First-principles data

DFT (PBEsol) gives InCu (P63/mmc) (+3% uniaxial deformation along [1-100], cell otherwise fixed) (remark: without LO-TO splitting) a highest phonon wavenumber at q = 0 (without LO–TO splitting) of 239 cm⁻¹.
DFT (PBEsol) gives AuPd4 (C2/m) (remark: doubtful: it relaxed to a cell whose proportions differ from the given one's by over 8%) a density of states N(E) averaged over approximately EF ± 0.2 eV of 1.709 states/eV per atom, a shear modulus (VRH average) of 49.27 GPa, an aggregate Young's modulus Y (VRH) of 136.5 GPa, a Poisson's ratio (Voigt–Reuss–Hill average) of 0.385, a longitudinal wave speed cL in a polycrystal of 4.382 km/s and a vt (polycrystal) of 1.893 km/s.
MACE-MPA-0 (machine-learned potential) predicts that YPd3Au2 (Cmmm) has a volume of 19.1 A^3/atom.
DFT (PBEsol) gives Mo2SrBaO8 (Pm) a ΔHf of -2.53 eV atom⁻¹.